Computed values

r2SCAN+SOC predicts that the (001) surface of Zr8Bi (I4/mmm) (8.4 Å film) has a DOS within ~0.2 eV of EF of 1.381 states/eV per atom.

PBEsol gives Cr₂W(101̄0) surface (No. 194) (t_film = 4.1 Å) a DOS within ~0.2 eV of EF of 1.403 states/eV per atom.

HISS predicts that Co₂Rh₃Ru(112̄0) surface (No. 156) (t_film = 4.0 Å) has a DOS within ~0.2 eV of EF of 0.193 states/eV per atom, a spin polarization near the Fermi level of 22.78 % and a maximum local spin moment of 2.316 μB.

r2SCAN+D3(BJ)-ATM predicts that YScCu (I4mm) has a DOS within ~0.2 eV of EF of 1.111 states/eV per atom and an average electron speed at the Fermi level of 2.103 10⁵ m/s.

r2SCAN gives BiSn₂Au₃(100) surface (No. 11) (t_film = 14.4 Å) (remark: doubtful) a DOS within ~0.2 eV of EF of 0.416 states/eV per atom.

HSE06 gives Pd₂LaMgGe₂(101̄0) surface (No. 164) (t_film = 3.7 Å) a DOS within ~0.2 eV of EF of 0.403 states/eV per atom.

HISS+SOC predicts that the (100) surface of La2ScGe2 (P4/mbm) (11.2 Å film) has a DOS within ~0.2 eV of EF of 0.545 states/eV per atom.

OFR2 predicts that ZnCoRhTi (No. 216) has a DOS within ~0.2 eV of EF of 0.187 states/eV per atom and an average electron speed at the Fermi level of 3.697 10⁵ m/s.